At the hybrid DFT (HSE06) level, Ir₃Al₅ intermetallic in P2/m, #10 shows an electronic DOS in a window of about ±0.2 eV centered on the Fermi energy of 0.199 states/eV per atom, a VRH shear modulus G of 55.84 GPa, an isotropic Young's modulus in the Voigt–Reuss–Hill (VRH) scheme of 147.7 GPa, a Poisson's ratio (Voigt–Reuss–Hill average) of 0.323, a polycrystalline longitudinal sound velocity of 4.763 km/s and a transverse acoustic velocity vT in polycrystalline form of 2.438 km/s.
At the DFT (r2SCAN) level, MgZn₃S₂Te₂ in R3m, #160 shows a calculated energy gap of 0.96 eV.
According to N12-SX, BaCd2O3 in P-3m1 has a calculated lowest direct band-gap energy E_dir of 2.326 eV.
At the DFT (r2SCAN) level, LiAgGa₂S₄ (lithium silver gallium sulfide) in I-42m, #121 ((001) in-plane biaxial strain of -1.2%) (remark: without LO-TO splitting) shows a highest optical phonon frequency at Γ of 396 1/cm.